First-principles data

1. monoclinic HfO₂, pair made of hafnium-site niobium and oxygen-site fluorine, charge 0, spin 1, on the O site with 3 Hf at a mean 2.08 Å, about C1 symmetry, nucleus: Nb with 6 O at 2.09 to 2.27 Å and 1 F at 2.22 Å, part of the defect and with the most spin: HSE06 (remark: transition-metal guests' couplings missed their lab check; the orbital term is left out, and may be large) anisotropic hyperfine constant b of ⁹³Nb (A∥ = a + 2b) -26.2 MHz
2. gaseous Ga(OH)(Me-amd)2⁺, doublet, cation of: bis(N,N'-dimethylacetamidinato)(hydroxo)gallium: ωB97X-D3(BJ) stockholder (Hirshfeld) charge on Ga 0.56 e, Hirshfeld partial charge of the OH fragment -0.25 e, least positive Hirshfeld charge on one N,N'-dimethylacetamidinato ligand 0.06 e, most positive Hirshfeld charge on one N,N'-dimethylacetamidinato ligand 0.62 e, Hirshfeld spin population on the Ga atom 0.01, integrated spin density on the OH ligand (Hirshfeld partitioning) 0.01